DFT results

Crystal  Symmetry  System  Functional  Remark  Result
cubic In2O3  -  point defect N(O), minimum-energy configuration at every charge state  r2SCAN meta-GGA  not checked against measurements  relaxation volume (charge 0) 2.4 Å³
La2C3  No. 220  r2SCAN lattice parameters and atomic positions  LAK + Boltzmann transport with a constant mean free path  not checked against measurements  transverse orbital magnetoresistance Δρ/ρ (averaged over three axes, with field times mean free path at 100 T nm) 3.1 %; transverse orbital magnetoresistance Δρ/ρ (averaged over three axes, with field times mean free path at 1000 T nm) 76 %; longitudinal orbital magnetoresistance Δρ/ρ (averaged over three axes, with field times mean free path at 100 T nm) 1.4 %; longitudinal orbital magnetoresistance Δρ/ρ (averaged over three axes, with field times mean free path at 1000 T nm) 19 %
amorphous InGaZnO4 with a low mass density of 5.24 g cm⁻³  -  O atom (bonded to 1 In, 1 Ga and 1 Zn at 1.80 to 2.10 Å), defect-free, melt-quenched sample 2  HSE06 on r2SCAN geometries  such values missed their lab check; a learned potential made the glass  quadrupole coupling C_Q of ¹⁷O 4.95 MHz
PdP3  Im-3  r2SCAN structure  LAK + Boltzmann transport with a constant mean free path  the same calculation in r2SCAN missed its lab check  apparent carrier density from the size of the mean Hall coefficient at 295 K 1.18 ×10²² cm⁻³; Hall mobility at 295 K per nm of mean free path 2.04 cm²/(V s)
[TiOF4]²⁻ anion in water  -  distorted square-pyramidal environment, total spin 0  ωB97M-V/SMD//B3LYP-D4 with no outer waters  -  Wiberg bond order from Ti to F 0.54; Wiberg bond order from Ti to oxo 1.71
wz-Al0.75Sc0.25N with a cation-site In concentration of 4.17%  -  zero stress, single Al34Sc12In2N48 SQS, homogeneous polarization switching via the nonpolar h-BN-like phase  r2SCAN meta-GGA  the same calculation in r2SCAN+rVV10 missed its lab check; real films switch at far lower fields  intrinsic coercive field from the path's steepest slope (forward) 20.7 MV/cm; intrinsic coercive field from the path's steepest slope (backward) 19.7 MV/cm
Ni substituting for Al at the coincidence interface of NiAl(110) with O-terminated α-quartz SiO2(0001)  -  one antisite atom per 1.74 nm², matched at 15:8 surface cells, rotated by 30°, SiO2 strained by 2.9% and 0.8%  DFT (PBEsol)  not checked against measurements; an idealized interface, with no sites tried inside the SiO2; the partner has distorted  segregation energy from a substitutional site in bulk NiAl (negative if bound) (most stable site) -0.31 eV
germanium-alloyed rutile TiO2 containing 1 Ge in place of Ti per 16 formula units  -  stress-free, space group Fmmm, the ideal rutile cell's axes a ≤ b  DFT (PBEsol)  the same calculation in PBEsol on the r2SCAN+rVV10 structure missed its lab check  optical permittivity along a 7.02; optical permittivity along b 7.02; optical permittivity along c 8.46
amorphous InGaZnO_x (In/Ga/Zn molar ratio 3/1/1)  -  O atom (bonded to 2 In, 1 Ga and 1 Zn; 2.62 Å from the defect) at interstitial H (charge +1; as a hydroxyl; nearest metals Ga at 2.5 Å, Zn at 2.6 Å, In at 2.7 Å, In at 2.9 Å and In at 3.1 Å)  r2SCAN meta-GGA  not checked against measurements; a learned potential made the glass; without the cell's charged background, about 0.2 eV higher per unit of positive charge; with the core hole its sign may differ  initial-state O 1s binding-energy shift (relative to its element's mean in the defect-free film) 0.21 eV; initial-state O 1s binding-energy shift (relative to the same atom without the defect) -0.09 eV
one Ru atom on free-standing monolayer h-BN with a six-atom hole (one ring)  -  adatom at its binding site  r2SCAN+rVV10  -  Bader charge of Ru 0.53 e; Hirshfeld moment of Ru 2.29 μB; net spin moment 2 μB; shortest Ru-B distance 2.05 Å; shortest Ru-N distance 2.19 Å
β-Si3N4  P63/m  P on N's site, 6h N site, charge +1, 1 unpaired electron, no free-carrier scattering, 1e20 defects/cm³, averaged over directions  HSE06 (partly with r2SCAN force constants) + T-matrix and Boltzmann transport  the same calculation in r2SCAN missed its lab check on dopants that give free carriers; the defect's scattering is probably a little low; leaves out scattering by the defect's spin or reorientation; this method makes the pure crystal's conductivity far too high  lattice thermal conductivity at 300 K (with only the defect's force-constant change) 83.2 W/(m K)
amorphous TiO2 with 4.1 OH/nm²  -  reaction O-[C5H13O2Si]* + MoCl5 → O-MoCl4* + [C5H13O2Si]Cl* at a full inhibitor layer of trimethoxy(propyl)silane (bound by Si(nPr)(OMe)3 + H* → SiC5H13O2* + CH4O; 2.0 per nm²), less one molecule per cell,, A = 1.46 nm² per cell  HSE06-D3(BJ)//r2SCAN+rVV10  not checked against measurements; one patch of a glass that a learned potential made  reaction energy (from the separated reactants to the adsorbed products) -1.50 eV